saddle point for the gas-phase RhF₆ + H₂O₂ → Rh(OOH)F₅ + HF protonolysis reaction, reaction path with 2S+1 = 2 by ωB97X-D3(BJ) => length of the Rh-F bond being cleaved 2.30 Å, Mayer bond order of the breaking Rh–F bond 0.28, length of the H-O bond being cleaved 3.11 Å, Mayer bond order of the breaking H–O bond 0.00, Rh-O distance (forming bond) 2.31 Å, Mayer's bond order for the nascent rhodium-oxygen bond 0.29
amorphous InGaZnO4 (cooled at 3 K/ps), Zn atom (bonded to 4 O; 2.47 Å from the defect) at interstitial H (charge -1; as H on metal; nearest metals In at 1.8 Å, Zn at 2.5 Å, Ga at 2.9 Å, In at 3.1 Å and Ga at 3.1 Å) by LAK on r2SCAN geometries (remark: such values missed their lab check; a learned potential made the glass; usually not the lowest form at this charge; includes a lasting rearrangement of the glass; the sign means little, as η is near 1) => nuclear quadrupole coupling constant C_Q of ⁶⁷Zn 24.0 MHz
platinum dialuminide (PtAl₂) (space group #225), point defect Ti(Pt), Δμ_i ≤ 0 and vacancy E_f ≥ 0 as the only bounds on the rich limits, no limits from other compounds by RPBE on r2SCAN geometries (remark: not checked against measurements) => Ti impurity formation energy in the Pt-rich limit, referenced to bulk Ti 4.21 eV, Ti impurity formation energy in the Al-rich limit, referenced to bulk Ti 1.57 eV
dissociation step *Mo(CH₂CHCHCH₂)₂(CH₂CHCHCH) → *Mo(CH₂CHCHCH₂)₂ + *CH₂CHCHCH on the (110) facet of Mo by harmonic transition-state theory on rev-vdW-DF2 (remark: this method missed its lab check on barriers) => decadic logarithm of the forward rate coefficient in s⁻¹ at 200 °C -7.4, decadic logarithm of the forward rate coefficient in s⁻¹ at 300 °C -3.7, decadic logarithm of the forward rate coefficient in s⁻¹ at 400 °C -1.1, lg(k_rev/s⁻¹) at 300 °C, site-normalised, unit coverages -2.9